First-principles data

compound, symmetry, system, theory, remark, highest zone-center phonon frequency [cm-1]
KAgSiF6, "P312, #149", -, PBEsol, without LO-TO splitting, 685
CaSn, "Cmcm, #63", -, PET-OMAD-S (machine-learned potential), without LO-TO splitting, 181
MgPbF6, "R-3, #148", -, r2SCAN, without LO-TO splitting, 565
CrRh3, Pm-3m, -, r2SCAN, without LO-TO splitting, 228
orthorhombic SnSe, "Pnma, #62", "[010], [100] shear strain component = +4.5%", r2SCAN+rVV10, without LO-TO splitting, 194
ordered Ga0.75Al0.25As0.75Sb0.25, "R3m, #160", "[0001], [1-100] shear strain component = +3.6%", PET-OMat-S+D3(BJ) (machine-learned potential), without LO-TO splitting, 346
ScRu3B2, "P6/mmm, #191", -, HSE06, without LO-TO splitting, 661
BaAg2As4, Fddd, -, PBEsol, without LO-TO splitting, 234
Gd3Na2InS6, C2/m, -, r2SCAN, without LO-TO splitting, 262
InAl4N3As2, R3m, on the lattice of InGa4N3As2, PBEsol, without LO-TO splitting, 677
ordered Sn0.6Si0.4, "Imm2, #44", uniaxial strain ε = +1% along [010], SevenNet-l3i5 (machine-learned potential), without LO-TO splitting, 405
ordered In0.25Al0.75P0.5Sb0.5, "Cm, #8", "+2% (001) biaxial strain, out-of-plane dimension fixed", HSE06, without LO-TO splitting, 404